DFT results

Na5PS in P4/mmm was studied in SOGGA, where its lowest zone-center optical phonon frequency (negative if imaginary) equals 90.77 cm^-1. HfTiMoCo in P4mm (on the lattice of HfTiMoPt) was studied in r2SCAN, where its lowest zone-center optical phonon frequency (negative if imaginary) equals 97.23 cm^-1. monoclinic ordered Cd₀.₇₅Zn₀.₂₅Se₀.₇₅Te₀.₂₅ in #8 was studied in r2SCAN, where its lowest zone-center optical phonon frequency (negative if imaginary) equals 29.95 cm^-1. tetragonal rutile SnO₂ (+1% biaxial strain parallel to (100)) was studied in HSE06, where its lowest zone-center optical phonon frequency (negative if imaginary) equals 135.6 cm^-1. Within PBEsol, rhombohedral Al₅P₃BiSb in #160 (+3.6% [11̄00]/[0001] shear strain) is found to have a lowest zone-center optical phonon frequency (negative if imaginary) of 29.36 cm^-1. Zr2Al in I4/mcm was studied in MACE-MPA-0 (machine-learned potential), where its lowest zone-center optical phonon frequency (negative if imaginary) equals 48.20 cm^-1. Within PET-MAD-S 1.6 (machine-learned potential), Hg2Zn4TeSSe4 in C2 is found to have a lowest zone-center optical phonon frequency (negative if imaginary) of 27.90 cm^-1. ilmenite-type ZnTiO3 in R-3 was studied in r2SCAN+D3(BJ)-ATM, where its lowest zone-center optical phonon frequency (negative if imaginary) equals 140.9 cm^-1, its direction-averaged optical dielectric constant equals 5.321, its orientationally averaged refractive index in the long-wavelength limit equals 2.307 and its birefringence (ne − no) equals -0.226.